- Pd$_{3}$Ge in Pmmn: r²SCAN volume 15 Å³ per atom
- Co$_{3}$Zr in Pm$\bar{3}$m, lattice fixed to that of ZrIr$_{3}$: SevenNet-l3i5 (machine-learned potential) longitudinal speed of sound in a polycrystal 3.600 km/s, transverse speed of sound in a polycrystal 1.658 km/s, elastic Debye temperature 221.5 K
- ordered Mg$_{0.1}$Hg$_{0.1}$Zn$_{0.8}$Se$_{0.6}$Te$_{0.4}$ in C2: r²SCAN volume 26 Å³ per atom
- 1T-SiTe$_{2}$: HISS calculated band gap 0.0 eV
- AgZrF$_{6}$ in Fm$\bar{3}$m: r²SCAN density of states within about 0.2 eV of the Fermi level 0.738 states/eV per atom
- NiCu in C2: GGA-PBEsol density of states within about 0.2 eV of the Fermi level 1.119 states/eV per atom, largest spin moment on one atom 0.221 μB
- HgAsP in C2: HSE (remark: doubtful) density of states within about 0.2 eV of the Fermi level 0.234 states/eV per atom
- As$_{2}$Se$_{3}$, atomically thin sheet, biaxially strained in plane by +1.2%: GLLB-SC calculated band gap 1.1 eV